We ran HSE06 on YPt2Ni3 (space group P6/mmm) (remark: doubtful: the run may have ended in a false, metastable or unconverged electronic or spin state) and found that its density of states within about 0.4 eV of the Fermi level is 0.294 states/eV per atom, its spin polarisation near the Fermi level is -15.18 % and its largest spin moment on one atom is 1.038 μB.

We ran optPBE-vdW on a neutral Mo interstitial in BaMoO3 (space group P63/mmc) (40-atom cell) and found that its density of states within about 0.4 eV of the Fermi level is 0.381 states/eV per atom.

When monoclinic Au2Ag3 (space group #12) is calculated with optB86b-vdW, the density of states within about 0.4 eV of the Fermi level is 0.265 states/eV per atom.

We ran HSE06 on an In-for-Si substitution (site 2 of 2) in monoclinic Pt4Ni2GeSi2 (space group #6) (1 in 8) and found that its density of states within about 0.4 eV of the Fermi level is 0.204 states/eV per atom.